formula, case, theory, remark, result
c-boron arsenide, "Ti_B, q = 0, S = 1/2, Ti displaced from the lattice site, akin to an interstitial–vacancy complex", r2SCAN, "rough, as its electronic state depends on the k-points", interatomic distance from Ti to its 3rd nearest As among the neighbours of Ti and of its original site 2.44 Å; Ti–As stretching force constant for the 3rd nearest As among the neighbors of Ti and of its initial site 9.0 eV/Å²; 4th shortest Ti···As contact distance among As atoms adjacent to Ti or to its initial position 2.57 Å; Ti–As stretching force constant for the 4th nearest As among the neighbors of Ti and of its initial site 5.4 eV/Å²; titanium–arsenic separation for the 5th to 6th nearest As atoms in the combined coordination environment of Ti and its original site 2.61 Å; Ti–As bond-stretching force constant (5th to 6th closest As atoms among the neighbours of Ti and of its original site) 5.7 eV/Å²
InAs (indium arsenide), "Ti_In, net charge +1 e", PBEsol, -, nearest-neighbor Ti–As distance (4 As atoms) 2.49 Å